{"compound": "LaRe4Al8", "space_group": "I4/mmm", "method": "DFT (r2SCAN)", "formation enthalpy [eV/atom]": -0.38}
{"compound": "Ti2Hg4N", "space_group": "P-3m1", "method": "DFT (r2SCAN)", "calculated band-gap energy [eV]": 0.00}
{"compound": "SnSe (dopant: Na, doping density: 10^19/cm³, growth: 400 °C at anion share 1)", "method": "HSE (33% exact exchange) defect energies in mass action", "remark": "in holes, at the solubility limit", "log10 of the doping limit in cm⁻³": 19.25}
{"compound": "Si, doped with 10^19.42 cm⁻³ Ga, grown at 1200 °C", "method": "r2SCAN", "log₁₀(p/cm⁻³)": 19.42, "common logarithm of the solubility per cubic centimeter": 20.51, "supersaturation in energy terms [eV]": -0.496}
{"compound": "sodium hexafluorotantalate", "space_group": "R-3", "method": "DFT (r2SCAN)", "self-trapped hole (STH) binding energy [eV]": 2.16, "depth of the hole polaron level [eV]": 4.95}
{"compound": "Sn impurity in Cu at 330 °C and −1.5 GPa", "method": "LDA", "remark": "positive pressure is hydrostatic tension", "binding energy of the solute–vacancy pair [eV]": 0.465, "Ω_rel of the solute [Å^3]": 10.2, "Q (impurity diffusion) [eV]": 1.86, "common logarithm of the diffusion constant of the solute in cm²/sec": -17.58}
{"compound": "α-alane (aluminum trihydride)", "method": "DFT (r2SCAN)", "formation enthalpy [eV/atom]": -0.07, "experiment": "formation enthalpy -11.4 kJ/mol"}
{"compound": "UO2Br2", "space_group": "Pnma", "method": "DFT (r2SCAN)", "atomic volume [Å³/atom]": 23.6}